Calculated properties

Calculations on a free-standing (110) film of 12 cation layers cut from anatase (I41/amd) TiO2 (with 3 H2O taken up on each face per 25 Å² cell) with r²SCAN+rVV10 (remark: not checked against measurements; some molecules are loosely bound and turn easily; sensitive to the arrangement of H) yield a cation layer 1–2 spacing (numbering from the higher-E_vac side) of 1.317 Å, a cation layer 2–3 spacing (numbering from the higher-E_vac side) of 1.349 Å, a cation layer 3–4 spacing (numbering from the higher-E_vac side) of 1.328 Å, a cation layer 4–5 spacing (numbering from the higher-E_vac side) of 1.340 Å, a cation layer 5–6 spacing (numbering from the higher-E_vac side) of 1.327 Å and a cation layer 6–7 spacing (numbering from the higher-E_vac side) of 1.343 Å. With r²SCAN+rVV10, we obtain for a free-standing (010) nanosheet of β-Ga2O3 (C2/m) containing 12 layers of cations (indexed with a = 12.2 Å, b = 3.0 Å, c = 5.8 Å, no adsorbates) (remark: not checked against measurements) an interlayer spacing between cation layers 1 and 2 (numbered from the surface, averaged over both faces) of 1.739 Å, an interlayer spacing between cation layers 2 and 3 (numbered from the surface, averaged over both faces) of 1.473 Å, an interlayer spacing between cation layers 3 and 4 (numbered from the surface, averaged over both faces) of 1.550 Å, an interlayer spacing between cation layers 4 and 5 (numbered from the surface, averaged over both faces) of 1.504 Å, an interlayer spacing between cation layers 5 and 6 (numbered from the surface, averaged over both faces) of 1.530 Å and an interlayer spacing between cation layers 6 and 7 (numbered from the surface, averaged over both faces) of 1.511 Å.